Computed values

According to r²SCAN, an O atom (bonded to 3 In and 1 Zn; 3.39 Å from the defect) at interstitial H (charge -1; as a hydroxyl; nearest metals Zn at 2.4 Å, In at 2.7 Å, In at 2.8 Å, Zn at 2.9 Å and In at 2.9 Å) in low-density amorphous InGaZnO₄ (4.75 g/cm³) (remark: not checked against measurements; a learned potential made the glass; metals trap two of the electrons, and in HSE06 such forms are almost never as stable as charge +1; includes a lasting rearrangement of the glass; without the cell's charged background, about 0.2 eV higher per unit of positive charge; with the core hole its sign may differ) has an initial-state O 1s binding-energy shift (relative to its element's mean in the defect-free film) of -0.24 eV and an initial-state O 1s binding-energy shift (relative to the same atom without the defect) of -0.54 eV.
According to transition-state theory on r2SCAN+rVV10, the reaction O-H* + Mo(cht)(CO)3 → O-Mo(CO)3(cht·H)* (Mo(cht)(CO)3 = tricarbonyl(cycloheptatriene)molybdenum) at a full inhibitor layer of trimethoxy(propyl)silane (bound by Si(nPr)(OMe)3 + H* → SiC5H13O2* + CH4O; 2.8 per nm²), less one molecule per cell, on amorphous SiO₂ film surface with an areal OH density of 4.1/nm² (1.45 nm² supercell, gas pressure 10 Pa) (remark: not checked against measurements; an unconfirmed saddle; one patch of a glass that a learned potential made; the product can fall back, so it assumes a further step that takes 1 s; the slab has a lower form; with estimated vibrations) has a log10 of the net rate per site in s⁻¹, ignoring competing reactions (150 °C) of -10.4, a log10 of the net rate per site in s⁻¹, ignoring competing reactions (250 °C) of -11.1 and a log10 of the net rate per site in s⁻¹, ignoring competing reactions (350 °C) of -11.6.